Computed values

| Formula | Space group | Method | Average volume per atom [Å³ per atom] |
|---|---|---|---|
| La$_3$Ag$_3$Al$_2$ | Pmmm | r²SCAN | 25.3 |
| LaMn$_2$SiC | Cmcm | r²SCAN | 16.0 |
| La2CuAlO6 | R32 | HSE | 11.2 |
| Ni$_2$AlO$_4$ | Fd-3m | r²SCAN+U | 9.6 |